First-principles data

[PBEsol] calcium sulfide (I4/mmm), neutral H_i center, biaxially strained by -1.5% in the (001) plane, supercell of 32 atoms, calcium-rich (remark: doubtful: it includes the strain energy of another functional's geometry): E_f = 1.85 eV